With r2SCAN, we obtain for zirconium diffusion along the Σ5 (210)[001] symmetric tilt grain boundary in fcc copper (remark: this method missed its lab check) a relative stability of substitutional Zr (energy above the lowest-energy Zr state there) of 0.40 eV, a relative energy of the substitutional Zr–vacancy pair on Cu sites, referenced to the most stable Zr state there of 0.00 eV and an energy of the Zr interstitial/interstitialcy relative to the lowest-energy Zr configuration there of 0.52 eV.
With r2SCAN, we obtain for Zr diffusion along the Ru(0001)/Ti-terminated TiN(111) coincidence interface (16:13 heterointerface supercell, azimuthal angle 13.9°, misfit strain of 0.3% and 0.3% accommodated in TiN) (remark: this method missed its lab check; an idealized interface) a relative stability of substitutional Zr (energy above the lowest-energy Zr state there) of 0.00 eV and a relative energy of the substitutional Zr–vacancy pair on Ru sites, referenced to the most stable Zr state there of 1.28 eV.